Computed values

[DFT-HSE06] wurtzite CdSe in P63mc, Zn substituting for Cd, 4.17% Zn: a-axis lattice constant = 4.334 angstrom, lattice parameter c = 7.068 angstrom, average of the 4 shortest interatomic distances from the doping site = 2.500 angstrom, ΔV_atom/V_atom = -0.933 %
[DFT-PBEsol] PdAu2In in P4/mmm, #123, neutral vacancy on the palladium sublattice (V(Pd)), simulation box of 32 atoms: near-Fermi-level density of states (DOS, window half-width ≈ 0.4 eV) = 0.386 states/eV per atom